DFT results

crystal	system	functional	remark	result
ZnTe:N (F-43m, N_N = 2.8×10²⁰ cm⁻³, 1.56% of Te sites)	periodic dopant array, charge state q = 0, cell fixed to the undoped r2SCAN+rVV10 lattice, no SOC	r2SCAN meta-GGA	not checked against measurements	energy separation of the L valley from the lowest conduction band minimum in the undoped crystal 0.355 eV; change in L-valley energy upon doping, measured from the conduction band edge 0.323 eV
heavily tellurium-doped AlSb (F-43m, 1.1×10²¹ dopant atoms/cm³ on 6.25% of the antimony sites)	periodic dopant array, charge state q = 0, cell fixed to the undoped r2SCAN+rVV10 lattice, no SOC	LAK on r2SCAN geometries	not checked against measurements	energy separation of the L valley from the lowest conduction band minimum in the undoped crystal 0.216 eV; change in L-valley energy upon doping, measured from the conduction band edge -0.038 eV; conduction valley offset ΔEΓ from the band edge (undoped host) 0.706 eV; change in Γ-valley energy upon doping, measured from the conduction band edge -0.118 eV
heavily aluminum-doped ZnTe (F-43m, 1.1×10²¹ dopant atoms/cm³ on 6.25% of the zinc sites)	periodic dopant array, charge state q = 0, cell fixed to the undoped r2SCAN+rVV10 lattice, no SOC	TASK on r2SCAN geometries	not checked against measurements	energy separation of the L valley from the lowest conduction band minimum in the undoped crystal 0.263 eV; change in L-valley energy upon doping, measured from the conduction band edge -0.028 eV
heavily cadmium-doped GaP (F-43m, 1.5×10²¹ dopant atoms/cm³ on 6.25% of the gallium sites)	periodically doped with neutral impurities, r2SCAN cell parameters from before doping, excluding SOC	r2SCAN meta-GGA	not checked against measurements	energy separation of the L valley from the lowest conduction band minimum in the undoped crystal 0.186 eV; change in L-valley energy upon doping, measured from the conduction band edge -0.046 eV; conduction valley offset ΔEΓ from the band edge (undoped host) 0.485 eV; change in Γ-valley energy upon doping, measured from the conduction band edge -0.016 eV
heavily silicon-doped AlSb (F-43m, 1.1×10²¹ dopant atoms/cm³ on 6.25% of the aluminum sites)	periodic dopant array, charge state q = 0, cell fixed to the undoped r2SCAN+rVV10 lattice, no SOC	HSE06 on r2SCAN geometries	not checked against measurements; its carriers are neither clearly free nor bound	energy separation of the L valley from the lowest conduction band minimum in the undoped crystal 0.191 eV; conduction valley offset ΔEΓ from the band edge (undoped host) 0.524 eV
GaP (F-43m) with Se on 3.12% of the P sites (7.7×10²⁰ cm⁻³)	periodic array of neutral dopants, at the undoped r2SCAN lattice, no spin-orbit coupling	HSE06 on r2SCAN geometries	not checked against measurements	energy separation of the L valley from the lowest conduction band minimum in the undoped crystal 0.240 eV; change in L-valley energy upon doping, measured from the conduction band edge 0.055 eV; conduction valley offset ΔEΓ from the band edge (undoped host) 0.508 eV; change in Γ-valley energy upon doping, measured from the conduction band edge 0.016 eV